## intermetallic Mn3Co5 (space group No. 25), (001)-plane biaxial strain: +4.5%, cell clamped out of plane
DFT-PBEsol results
remark: doubtful
mean distance to the nearest neighbour: 2.456 Å
shortest distance from Co to its first shell of neighbours: 2.452 Å
longest distance from Co to its first shell of neighbours: 2.528 Å

## VS2 (space group P-3m1)
r2SCAN+rVV10 results
volume: 17.1 Å³/atom

## intermetallic CuCo3Al2 (space group No. 123)
PBEsol+DMFT results
calculated band gap: 0.00 eV

## SbGa3P2As2 (space group No. 8)
DFT-PBEsol results
volume: 21.8 Å³/atom

## GeBi2Se4 (space group No. 166), (0001) in-plane biaxial strain of +1.6%
PET-OMat-S (machine-learned potential) results
energy relative to the unstrained cell: 2.328 meV/atom
mean in-plane stress, positive in tension: 0.837 GPa

## WTa2S4Se2 (space group No. 187)
r2SCAN+D3(BJ) results
formation energy: -1.04 eV/atom

## Ta2Ir2Al (space group P4/mbm), on the lattice of Ta2Co2Al
DFT (LDA) results
calculated band gap: 0.00 eV

## Ga4AlAsBi4 (space group Imm2)
DFT-r2SCAN results
volume: 30.1 Å³/atom

## platinum germanide Pt7Ge (space group No. 225)
DFT-PBEsol results
formation energy: -0.15 eV/atom

## cadmium zinc telluride CdZnTe2 (space group No. 160), (0001) in-plane biaxial strain of -3%
DFT-PBEsol results
strain normal to the (0001) plane: 2.223 %

## FeTeBr (space group R3m)
DFT-HSE06 results
remark: not the ground state
largest spin moment on one atom: 1.747 μB

## intermetallic MnCo2Ni (space group No. 119)
DFT-r2SCAN results
volume: 11.5 Å³/atom